DFT results

1. CaNiCu4 (P-6m2, no. 187), neutral Ni self-interstitial (Ni_i), 36-atom supercell, elemental reference states: LDA (remark: doubtful: it includes the strain energy of another functional's geometry) formation energy 1.28 eV
2. Si (P2221, no. 17), neutral lattice vacancy (VSi) (site 5 of 7), 72-atom supercell, elemental reference states: r²SCAN+rVV10 formation energy 3.77 eV
3. BiSbTe2Se, neutral Se-on-Te antisite (SeTe) (site 1 of 4) in a sheet, 20-atom supercell, elemental reference states: r2SCAN formation energy -0.13 eV
4. ZnBr2, neutral Zn-on-Br antisite (ZnBr) in a sheet, Zn-rich limit, 36-atom supercell: HSE06 (remark: doubtful: it includes the strain energy of another functional's geometry) formation energy 1.89 eV